Simulation summary

When PuCuBaS3 [Cmcm] is calculated with DFT-r2SCAN, the CBM effective mass is 4.00 m₀.